Calculated properties

formula & symmetry & functional & result & lab value \\
\hline
RuMnCl₆ & R3, rhombohedral & r²SCAN+U+rVV10 & cell volume per atom 23.3 Å3/atom & - \\
NiRb₂I₆ & Fm3̄m, cubic & r²SCAN+rVV10 & ΔH_f -0.83 eV per atom & - \\
MoO₃H₃ & P1, triclinic & DFT-PBE & net spin moment 0.00 Bohr magnetons per atom & - \\
KCaCl3 & R-3 & r²SCAN+rVV10 & ΔH_f -2.60 eV per atom & KCaCl3 (orthorhombic, Pnma): formation enthalpy -1244.3 kJ/mol (298 K) \\
rhombohedral gallium fluoride & - & DFT-PBE & net spin moment 0.00 Bohr magnetons per atom & - \\
OsRb₄O₄ & C2/m, monoclinic & DFT (r2SCAN) & mass density 5.11 g cm⁻³; cohesive energy 3.91 eV per atom & - \\
InPtCa & Pnma, orthorhombic & DFT (r2SCAN) & mass density 8.66 g cm⁻³; energy relative to competing phases -29 meV atom⁻¹; cohesive energy 4.33 eV per atom; DOS at E_F 0.42 per eV per atom & - \\
Pb₄BiO₈P & P1̄, triclinic & HSE06+D3 & net spin moment 0.00 Bohr magnetons per atom & - \\
KMnF₄ (potassium tetrafluoromanganate(III)) & R3̄, rhombohedral & DFT-PBE & largest local moment 3.11 Bohr magnetons; saturation magnetisation μ_0M_s 0.47 T; ferromagnetic stabilization energy relative to the lowest competing magnetic order 11 meV per magnetic atom & KMnF4 (phase not stated): ordered moment 2.83 μB (for Mn, 1.5 K, neutron powder diffraction) \\
CoCu₂Sr₂O₂Se₂ & I4/mmm, tetragonal & r²SCAN linear response, mean field & mean-field T_N from linear-response exchange constants 283 K & - \\
WFeHg₂O₆ & P1̄, triclinic & r²SCAN+U & cell volume per atom 19.7 Å3/atom & - \\
Sb₂O₃ (antimony trioxide) & Ama2, orthorhombic & r²SCAN+rVV10 & net spin moment 0.00 Bohr magnetons per atom & - \\